Formula	Space group	Case	Functional	Remark	Result
Ce<sub>2</sub>HfO<sub>6</sub>	Immm	+3% uniaxial deformation along [100]	DFT-PBEsol	-	longest center-to-vertex distance in the O coordination polyhedron 2.823 Å; ⟨ε<sub>⊥</sub>⟩ -0.945 %
Na2CO3	C2/m	-1.5% biaxial strain in the (001) plane	DFT-r2SCAN	-	longest center-to-vertex distance in the O coordination polyhedron 1.287 Å
monoclinic InGaO<sub>3</sub>	C2/m	biaxially strained by -3% in the (001) plane	DFT-PBEsol	-	longest center-to-vertex distance in the O coordination polyhedron 1.864 Å; strain along the (001) plane normal 2.390 %
ordered Mg<sub>2</sub>Zr<sub>0.5</sub>Ti<sub>0.5</sub>O<sub>4</sub>	C2/m	+3% uniaxial deformation along [001]	DFT-PBEsol	-	longest center-to-vertex distance in the O coordination polyhedron 2.122 Å; ⟨ε<sub>⊥</sub>⟩ -0.863 %
BaSnZr2O6	Pmm2	+0.5% biaxial strain in the (001) plane	DFT-r2SCAN	-	longest center-to-vertex distance in the O coordination polyhedron 2.380 Å
Mg<sub>2</sub>ZrO<sub>4</sub>	Imma	+1% uniaxial deformation along [010]	DFT-PBEsol	-	longest center-to-vertex distance in the O coordination polyhedron 2.130 Å; ⟨ε<sub>⊥</sub>⟩ -0.303 %
Hf<sub>2</sub>ZrSiO<sub>8</sub>	I-4m2	biaxially strained by +0.75% in the (001) plane	DFT-PBEsol	doubtful	longest center-to-vertex distance in the O coordination polyhedron 2.068 Å
LaPb2TaO6	C2/m	-3% biaxial strain in the (001) plane	DFT-PBEsol	-	longest center-to-vertex distance in the O coordination polyhedron 2.005 Å; strain along the (001) plane normal 4.091 %